DFT results

LaMg3As3 [R-3], at 300 kelvin by r2SCAN+rVV10 → a-axis lattice thermal conductivity of a single 100 nm grain 2.4 W/m·K, lattice thermal conductivity κ_L of an individual 100 nm crystallite along the b axis 2.4 W/m·K, lattice thermal conductivity along the c axis within a single 100 nm grain 2.5 W/m·K
HgCdO2 [R-3m], hole-type charge carriers by r2SCAN with spin–orbit coupling (remark: The undoped crystal's own electrons and holes change the coefficient by 10 μV/K or more up to 10¹⁹ per cm³ at 900 K, and the second set's often at heavier doping and lower temperature too. Those values hang on the gap, and on giving electrons and holes the same relaxation time. r2SCAN usually makes a gap too narrow. HSE06 gives these bands a gap of 1.96 eV) → thermopower S with 1e+18 carriers/cm³ at 900 K 277 μV K⁻¹, thermopower S with 1e+19 carriers/cm³ at 900 K 630 μV K⁻¹, thermopower S with 1e+20 carriers/cm³ at 900 K 444 μV K⁻¹, thermopower S with 1e+21 carriers/cm³ at 900 K 247 μV K⁻¹